First-principles data

Compound & Functional & Breaking O-C bond distance at the TS [Å] & Magnitude of the TS imaginary frequency with the slab atoms held fixed [cm^-1] & net adsorbate charge at the transition state from Bader analysis [e] & ΔE_ZPE‡ for the forward reaction [eV] \\
\hline
elementary step c-(CH(O)CHCHCHCHCH)* → C6H6* + O* over Mo(110) & rev-vdW-DF2 & 1.70 & 385 & -1.82 & -0.05 \\
COOH(a) → COH(a) + O(a) on the Ir(211) facet & rev-vdW-DF2 & 1.95 & 402 & -0.70 & -0.08 \\
CO2(a) → CO(a) + O(a) on the Ru(0001) facet & rev-vdW-DF2 & 1.69 & 429 & -0.86 & -0.04 \\